{"formula": "non-crystalline (Al2O3)0.67(Lu2O3)0.33", "xc": "r2SCAN with HSE06's shift", "remark": "a learned potential made the glass", "calculated Tauc optical gap [eV]": 5.48, "refractive index n at λ = 633 nm": 1.785}
{"formula": "non-crystalline Ge12Sb19Te38Se31", "xc": "r2SCAN with HSE06's shift", "remark": "a learned potential made the glass", "refractive index n at λ = 1550 nm": 3.658}